Computed values

| Compound | Symmetry | Case | Theory | Remark | Result |
|---|---|---|---|---|---|
| C20H16Cl4Cu4As4 | P-1 | - | r2SCAN+D3(BJ) | - | lowest ω_opt(Γ) (< 0 if imaginary) 30.51 1/cm |
| C2H6Cl5TaTe | Cmc21 | at 4 GPa | r2SCAN+D3(BJ) | without LO-TO splitting | maximum zone-center phonon frequency (no LO-TO splitting) 3214 1/cm |
| caesium uranate | I4/mmm | +2.25% (001) biaxial strain, out-of-plane dimension fixed | r2SCAN+D3(BJ) | - | static dielectric constant ε_0 14.3 |
| Cr3Si-type Nb3Pt | - | biaxial ε_∥ = -3%, (110) plane | HSE12s | - | D(E) averaged from about 0.2 eV below to about 0.2 eV above E_F 0.969 states/eV per atom; energy relative to the unstrained structure 36.80 meV/atom; avg. in-plane stress (+ = tension) -11.89 GPa |